Simulation summary

LDA (VWN) run on Cu2HfZr2S8 in C2/m, monoclinic finished: electronic density of states near the Fermi level (within about 0.4 eV) = 0.402 states/eV per atom
GGA-PBEsol run on Ba2CdSeO6 in Fm-3m, cubic, on the lattice of Ba2MgSeO6 finished: reflectivity at 589 nm = 15.65 %, n(589 nm) = 2.280, imaginary part of the refractive index at 589 nm = 0.233, n(193 nm) = 2.866, imaginary part of the refractive index at 193 nm = 0.716